Calculated properties

When PtPdTiMg in F4̄3m is calculated with r²SCAN, the wavelength (dip in reflectance) is 550 nm and the reflectance (dip in reflectance) is 40 %.
When Ti3PtC in R-3c is calculated with r²SCAN, the wavelength (dip in reflectance) is 640 nm and the reflectance (dip in reflectance) is 42 %.
When Sn₂NiSr in Cmcm is calculated with r²SCAN, the wavelength (dip in reflectance) is 530 nm and the reflectance (dip in reflectance) is 40 %.
We ran r²SCAN on ordered LaIn₀.₂₅Ga₀.₇₅ in R3̄m and found that its wavelength (dip in reflectance) is 650 nm and its reflectance (dip in reflectance) is 58 %.
When In₃Hf₄ in P6/mmm is calculated with r²SCAN, the wavelength (dip in reflectance) is 630 nm and the reflectance (dip in reflectance) is 50 %.
When NiNb₂Te₂Se₄ in C2/m is calculated with r2SCAN+rVV10, the wavelength (dip in reflectance) is 520 nm and the reflectance (dip in reflectance) is 33 %.
When Al₃Ba₃Si₂ in Cmcm is calculated with r²SCAN, the wavelength (dip in reflectance) is 450 nm and the reflectance (dip in reflectance) is 41 %.
We ran r²SCAN on tetragonal CeC2 in I4/mmm and found that its wavelength (dip in reflectance) is 480 nm and its reflectance (dip in reflectance) is 44 %.